Formula	Space group	Theory	Remark	Compression modulus [GPa]
TaNiGa	I4mm	PBEsol	-	196
OsHBr$_{6}$	C2/m	PET-OMat-S+D3(BJ) (machine-learned potential)	-	12
BaCu$_{2}$	P6/mmm	HSE06	-	35
NaAlPo$_{2}$	I4/mcm	PET-MAD-S 1.6 (machine-learned potential)	-	23
Fe$_{6}$Co$_{4}$NiPd	C2/m	r2SCAN	doubtful: it relaxed to a cell whose proportions differ from the given one's by over 8%	193
AgTlTe	P-6m2	PBEsol	-	36
ordered Ge$_{0.75}$Si$_{0.25}$O$_{2}$	C2/m	PET-OMAD-S (machine-learned potential)	-	236
BaYAgSTe$_{2}$	Cmcm	PBEsol	-	48
CaAg2Sn3	P6/mmm	HSE06	-	54
MoGeSi	I4mm	PET-OMAD-S (machine-learned potential)	-	186
Cd4S3O	Cm	PET-OMAD-S (machine-learned potential)	-	65
ScSbSe	P4/nmm	LDA	-	67